Formula & System & Functional & Remark & Result \\
\hline
α-cristobalite SiO2(101) with 4.9 single silanols per nm² & reaction O-WF5* + AcOH → O-WF4(OAc)* + HF (co-reactant's ligand exchange; following O-H* + WF6 → O-WF5* + HF; the grafted W is bonded to one O of the surface), 1.63 nm² cell & RPBE//r2SCAN+rVV10 & not checked against measurements & adsorption energy E_ads of the reactant (negative = exothermic) -0.25 eV; E(separated products) − E(separated reactants) 0.62 eV; energy of the separated products relative to the separated reactants for the best site identified 0.72 eV; energy of the adsorbed products relative to the separated reactants, prior to desorption 0.61 eV; gaseous product desorption energy 0.01 eV \\
Ge(111):H (1 H per top Ge) & etch step (*Ge)SiCl3 + HF(g) → *GeH + SiCl3F(g) (HF breaking the last Si-Ge back bond), 1.25 nm² supercell & HSE06-D3(BJ)//r2SCAN+rVV10 & not checked against measurements & adsorption energy E_ads before reaction (negative = exothermic) -0.19 eV; E(separated products) − E(separated reactants) -0.46 eV; ΔE (separated reactants → adsorbed products) -0.80 eV; desorption energy of the gas-phase product 0.34 eV \\